Simulation summary

formula  symmetry  case  functional  work function φ [eV]  experimental value
Ru2WO6  P-421m  (100) facet  r2SCAN  5.46  -
Er3Ni4Ge4  Immm  (114) facet, non-spin-polarized  r2SCAN  3.92  -
NbV3Mn6  P4/mmm  (103) surface  r2SCAN  3.95  -
Mn2Fe2GaGe  P3m1  (11-20) facet  r2SCAN  4.51  -
Ta4Mn5CoAl2  P-4m2  (113) facet  r2SCAN  4.60  -
Re3B  R-3c  (01-12) facet  r2SCAN  4.56  -
Ti2Mn2FeAl  Cmcm  (100) facet  r2SCAN  3.89  -
Ti2VAl  Cmcm  (041) facet  r2SCAN  3.92  -
NbV2C2Se2  P-3m1  (0001) facet  r2SCAN  5.19  -
Mn2C  Pnnm  (101) facet  r2SCAN  3.55  -
ordered ZrSb0.5P0.5  P63/mmc  (10-11) facet  r2SCAN  4.42  -
R8 germanium  R-3  (10-10) facet  r2SCAN  4.77  Ge (Fd-3m): work function 4.56 eV
Ti4MnIn3  P4/mmm  (201) facet  r2SCAN  4.31  -
tetragonal pentamolybdenum trisilicide  -  (210) facet  r2SCAN  4.51  -
CaHgGe  Pnma  (112) surface  r2SCAN+rVV10  3.86  -
ZrMnAs2  P-3m1  (10-12) facet  r2SCAN  4.14  -
WSi2 (tungsten disilicide)  Pnma  (100) facet  r2SCAN  5.08  WSi2 (I4/mmm): work function 4.7 eV (300 K)
Co3Ni4Pt  P4/mmm  (101) facet  LDA  5.11  -
NaIn3  Pnma  (102) facet  r2SCAN  3.43  -
BaSr3Ag4Bi4  C2/m  (51-1) facet  r2SCAN+rVV10  3.49  -
W2Ga2Al2Si  C2/m  (001) facet  r2SCAN  4.81  -
FeNiAs2  P21/m  (011) facet  r2SCAN  4.98  -
VCoRuSi  P4/nmm  (102) surface  r2SCAN  4.29  -
CaLa3NiPd11  Fmm2  (110) facet, non-spin-polarized  r2SCAN  3.20  -